## isolated system of one neutral zirconium atom and one neutral rhodium atom, lowest electronic state found, relative to the separate atoms
scalar-relativistic CCSD(T) results
remark: not checked against measurements
pair interaction energy at an interatomic distance of 0.45 Å: 3615.6 eV
pair interaction energy at an interatomic distance of 0.5 Å: 2611.8 eV
pair interaction energy at an interatomic distance of 0.6 Å: 1477.2 eV
pair interaction energy at an interatomic distance of 0.7 Å: 881.9 eV
pair interaction energy at an interatomic distance of 0.8 Å: 524.8 eV
pair interaction energy at an interatomic distance of 0.9 Å: 308.0 eV

## bare amorphous HfO2, tetrakis(dimethylamido)hafnium adsorbed, 1.19 nm² cell
HSE06-D3(BJ)//r²SCAN+rVV10 results
remark: not checked against measurements; one patch of a glass that a learned potential made; the adsorbed molecule has a nearly broken bond
molecular adsorption energy, E(surface + molecule) − E(surface) − E(molecule): -4.06 eV

## amorphous Si2N2O surface terminated with 1.7 NH2, 3.4 OH and 3.4 NH groups per nm², band of the N-H stretch of hydrogen-bonded NH bonded to two Si (mixed with the O-H stretch of hydrogen-bonded OH bonded to Si; the higher in wavenumber of 2 such; one mode per cell), 1.2 nm² cell
r²SCAN+rVV10 results
remark: such values missed their lab check in r2SCAN+rVV10; one small patch, and a learned potential made the glass; rough for a hydrogen-bonded group
Morse-corrected vibrational frequency: 3403 1/cm

## Sn at the Mo/β-Si3N4 coincidence phase boundary, (110) plane of Mo against (0001) plane of β-Si3N4, substituting on the most open Mo site, one solute atom per 1.05 nm², matched at 15:2 surface cells, rotated by 19.5°, Si3N4 strained by 3.6% and 1.5%
r2SCAN results
remark: not checked against measurements; an idealized interface, with no sites tried inside the Si3N4
segregation energy ΔE_seg from a bulk Mo substitutional site (negative if bound): -1.11 eV

## corundum (Al2O3), bismuth atom occupying an aluminum lattice site
HSE06 results
minimum Bi–O interatomic distance in charge state -1: 2.12 Å
Bi dopant offset from the lattice site at q = -1: 0.58 Å
minimum Bi–O interatomic distance in charge state -2: 2.13 Å
Bi dopant offset from the lattice site at q = -2: 0.72 Å

## isolated system of one neutral calcium atom and one neutral niobium atom, lowest electronic state found, spin-unrestricted
scalar-relativistic r²SCAN results
⟨S²⟩ at 1.2 Å: 3.76
⟨S²⟩ at 1.3 Å: 3.76
⟨S²⟩ at 1.4 Å: 3.77
⟨S²⟩ at 1.5 Å: 3.77
⟨S²⟩ at 1.6 Å: 3.78
⟨S²⟩ at 1.8 Å: 8.80

## added lithium atom in borosilicate glass with B:Si = 4:15, charge +1, mean over cells
r2SCAN results
remark: the glass is a bond-switching model
Bader atomic charge of Li at the TS of the hop: 0.92 e
total magnetization at the diffusion saddle point: 0 Bohr magnetons
nearest-neighbor distance of Li at the transition state of migration: 1.92 Å
strain energy of the amorphous host at the migration saddle point: 0.63 eV

## gaseous Hf(MeCp)Me(OMe), name: methoxo(methyl)(methylcyclopentadienyl)hafnium
r²SCAN-D4//ωB97X-D3(BJ) results
remark: not checked against measurements
ionisation energy (vertical): 5.98 eV
AIE: 5.77 eV
EA (vertical): 0.05 eV

## rutile GeO2 (P42/mnm), N on O's site next to a vacancy of O, in the lowest form on its migration path
r2SCAN results
remark: a rival form or path lies close; not checked against measurements
lowest principal elastic dipole moment at charge +1 and EF = Ev (positive sign: defect expands the lattice): 0.5 eV
second-largest principal value of the elastic dipole tensor Pij at q = +1 with the Fermi level at the valence band edge (positive sign for expansion): 6.9 eV
largest elastic dipole eigenvalue at charge +1, Fermi energy at the valence-band maximum (positive if the lattice expands): 10.1 eV

## amorphous In-Ga-Zn oxide (In:Ga:Zn = 1:3:6), O atom (bonded to 1 Ga and 3 Zn; 2.52 Å from the defect) at an O vacancy holding one H (charge -1; as H on metal; the missing O was bonded to 1 Ga and 3 Zn; nearest metals Zn at 1.4 Å, Zn at 1.4 Å, Zn at 1.6 Å, Zn at 3.4 Å and Zn at 3.4 Å)
r2SCAN results
remark: such values missed their lab check; a learned potential made the glass; metals trap two of the electrons, and in HSE06 such forms are almost never as stable as charge +1; the sign means little, as η is near 1
¹⁷O NMR quadrupolar coupling parameter C_Q: 3.31 MHz
EFG asymmetry parameter η: 0.97

## shorted capacitor of wurtzite Al0.67Sc0.33N (0001) on Ti-ended TiN(111) and under Al(111), 8 cation planes thick, ordered alloy with zigzag chains of the rarer cation, rock-salt TiN and fcc Al strained to fit the film, abrupt single-domain model, polarized away from the top interface
RPBE on r²SCAN+rVV10 geometries results
remark: the same calculation in HSE06 missed its lab check; the bottom electrode is strained by up to 5.6%; an electrode reconstructed
n-type SBH (polarization away from the interface): 1.01 eV
φBn at the interface where P points from the film into the electrode: 1.65 eV
hole SBH at the interface on the tail side of the polarization vector: 2.10 eV
depth of the valence-band maximum below the electrode Fermi level (P toward the interface): 1.46 eV

## *Al(N(CH3)2)2Cl → *Al(N(CH3)2)2 + *Cl on CoAl(110) (Al/Co termination)
r²SCAN+rVV10//rev-vdW-DF2 results
remark: the same calculation in rev-vdW-DF2 missed its lab check; the barrier may be far too high, as the path may not begin at the reactant's lowest pose; the slab's lower magnetic state isn't used
activation energy from the adsorbed reactant: 0.23 eV
transition-state energy referenced to the vapor-phase reactant: -2.46 eV

## clean Mo(110), C atom (in C2H6N; bonded to 3 H and N; one of 2 alike) of reacted Ta(NMe2)5 (split into C8H24N4Ta (on Mo) and C2H6N (on Mo)), coverage 0.89 per nm²
r²SCAN ΔSCF on r²SCAN+rVV10 geometries results
remark: not checked against measurements; other products may be lower
C 1s BE shift (adsorbate-free surface WF added, ref. C bonded to 3 H and N in PDMAT gas): -0.53 eV
initial-state part of the C 1s shift (relative to C bonded to 3 H and N in gaseous Ta(NMe2)5, after adding the adsorbate-free surface's work function): 1.90 eV
final-state (screening) part of the C 1s shift (relative to C bonded to 3 H and N in gaseous Ta(NMe2)5, after adding the adsorbate-free surface's work function): -2.43 eV

## anti-CdI2-type Ti2O, r2SCAN structure
LAK + Boltzmann transport with a constant mean free path results
remark: not checked against measurements
transverse orbital magnetoresistance Δρ/ρ at Bλ = 100 T nm (averaged over three axes): 0.61 %
transverse orbital magnetoresistance Δρ/ρ at Bλ = 1000 T nm (averaged over three axes): 20 %
three-axis-averaged longitudinal orbital magnetoresistance at Bλ = 100 T·nm: 0.33 %
three-axis-averaged longitudinal orbital magnetoresistance at Bλ = 1000 T·nm: 9.9 %

## reduced-density amorphous InGaZnO4 (ρ = 5.24 g cm⁻³), O atom (bonded to 1 In, 1 Ga and 1 Zn; 3.32 Å from the defect) at an O vacancy (charge 0; the missing O was bonded to 3 In and 1 Zn; nearest metals In at 1.5 Å, In at 2.0 Å, Zn at 2.8 Å, In at 2.8 Å and In at 3.3 Å)
r2SCAN results
remark: such values missed their lab check; a learned potential made the glass
¹⁷O NMR quadrupolar coupling parameter C_Q: 5.37 MHz
EFG asymmetry parameter η: 0.31

## Zn-substituted GaAs (F-43m, 3.7% Zn occupancy on the Ga site, 8.1×10²⁰ cm⁻³), periodic array of neutral dopants, at the undoped r2SCAN lattice, no spin-orbit coupling
LAK on r²SCAN geometries results
remark: not checked against measurements
calculated band gap of the pristine host: 1.412 eV